Computed values

According to WC, the tetragonal MgZrSb (0 0 1) surface [P4/nmm] (14.7 Å slab) has a density of states within about 0.2 eV of the Fermi level of 0.323 states/eV per atom.

At the HSE06 level, Cr3N [P6322] shows a density of states within about 0.2 eV of the Fermi level of 0.629 states/eV per atom.

At the HSE06 level, the tetragonal Sr2AgZn (1 1 0) surface [P4/mmm] (8.2 Å slab) (remark: doubtful) shows a density of states within about 0.2 eV of the Fermi level of 0.637 states/eV per atom.

According to r²SCAN+D3(BJ)+SOC, the (110) surface of Mg2YAg [F-43m] (12.4 Å film) has a density of states within about 0.2 eV of the Fermi level of 0.710 states/eV per atom.

At the GGA-PBEsol level, rhombohedral ErTlSe2 [R-3m] shows a density of states within about 0.2 eV of the Fermi level of 1.593 states/eV per atom, a mean Fermi velocity of 0.493 10⁵ m/s, a spin polarisation near the Fermi level of -90.89 % and a largest spin moment on one atom of 2.688 μB.

According to LDA, orthorhombic Ti3S [Cmcm] has a density of states within about 0.2 eV of the Fermi level of 0.798 states/eV per atom.

At the GGA-PBEsol level, the monoclinic Ti4Mo (0 1 0) surface [P2_1/m] (8.7 Å slab) shows a density of states within about 0.2 eV of the Fermi level of 1.748 states/eV per atom.

According to HSE03, the (11-20) surface of Sc4Pd2NiZn [R-3m] (11.5 Å film) has a density of states within about 0.2 eV of the Fermi level of 0.658 states/eV per atom.

At the r²SCAN level, the orthorhombic Pd2B (1 1 0) surface [Pnnm] (3.5 Å slab) shows a density of states within about 0.2 eV of the Fermi level of 0.445 states/eV per atom.

According to r²SCAN, monoclinic SrN [C2/m] has a density of states within about 0.2 eV of the Fermi level of 0.496 states/eV per atom.

According to GGA-PBEsol, the rhombohedral Ru6Pt (10-11) surface [R-3m] (9.3 Å slab) has a density of states within about 0.2 eV of the Fermi level of 1.399 states/eV per atom.

At the HSE06 level, the rhombohedral FePtPdNi (11-20) surface [R3m] (4.0 Å slab) shows a density of states within about 0.2 eV of the Fermi level of 0.324 states/eV per atom, a spin polarisation near the Fermi level of -23.76 % and a largest spin moment on one atom of 3.442 μB.

At the HSE06 level, the rhombohedral LaFe (11-20) surface [R-3m] (7.9 Å slab) shows a density of states within about 0.2 eV of the Fermi level of 0.677 states/eV per atom and a spin polarisation near the Fermi level of -35.89 %.

At the HSE12s level, a film with its surfaces parallel to the (0001) planes of Sc3Zr (around 8 angstroms thick, outermost scandium swapped out for hafnium) shows a density of states within about 0.2 eV of the Fermi level of 1.667 states/eV per atom.

At the BEEF-vdW level, the (111) surface of Ca2Rh6B [Fm-3m] (18.7 Å film) shows a density of states within about 0.2 eV of the Fermi level of 0.778 states/eV per atom.

According to BEEF-vdW, the hexagonal Ca3RhGa3Ge2 (10-10) surface [P-62m] (17.8 Å slab) has a density of states within about 0.2 eV of the Fermi level of 0.611 states/eV per atom.